{"formula": "wurtzite AlN", "sg": "P6_3mc", "case": "zinc-hydrogen pair (Zn_Al–H_i), charge -1, spin 1/2, about Cs symmetry, nucleus: Zn with 4 N at 2.01 to 2.04 Å, part of the defect, 2.37 Å from the atom with the most spin", "xc": "HSE06", "remark": "this charge is never the stable one; the isotropic part lacks core polarization", "isotropic hyperfine coupling constant of ⁶⁷Zn [MHz]": 2.80, "⁶⁷Zn anisotropic hyperfine constant b (A∥ = a + 2b) [MHz]": 0.28}
{"formula": "wurtzite ZnO", "sg": "P6_3mc", "case": "osmium-for-zinc substitution, charge +1, spin 3/2, about Cs symmetry, nucleus: Zn with 4 O at 1.92 to 2.07 Å, 2.96 Å from the atom with the most spin, mean of 2 alike", "xc": "PBEsol on HSE06 geometries", "remark": "the ground state is unsure; the isotropic part lacks core polarization", "isotropic hyperfine coupling constant of ⁶⁷Zn [MHz]": 5.52, "⁶⁷Zn anisotropic hyperfine constant b (A∥ = a + 2b) [MHz]": 0.20}